DFT results

the reaction TiCpCl3* + H* → TiCl3* + CpH* on Si-terminated TiSi(210) (axes b < c < a) was studied in rev-vdW-DF2 (remark: this method missed its lab check; the saddle is only one stage's, and another may be higher; a lower path, on which other bonds change too, may exist; a much lower path may exist; DFT didn't follow the whole path), where its ΔE‡ from the separately adsorbed reactants equals 1.41 eV.